Calculated properties

a-Si3N4 with an areal density of 4.3 per nm² for NH2 and 4.3 per nm² for NH, reaction [C2H3O2]* + Hf(MeCp)2Me2 → Me* + [C2H3O2]Hf(MeCp)2Me (Hf(MeCp)2Me2 = dimethylbis(methylcyclopentadienyl)hafnium) at a full inhibitor layer of acetic acid (bound by AcOH + NH2* → C2H3O2* + NH3; 4.3 per nm²), 1.16 nm² surface unit cell, gas-phase pressure of 10 Pa by transition-state theory on rev-vdW-DF2//r2SCAN+rVV10 (remark: not checked against measurements; its edge-sharing tetrahedra may be unusually reactive; one patch of a glass that a learned potential made; the slab has a lower form; with estimated vibrations) -> E_a,des of the gaseous product at 250 °C (Arrhenius) 0.73 eV, log10 of the desorption rate constant of the gaseous product in s⁻¹ at 250 °C 13.0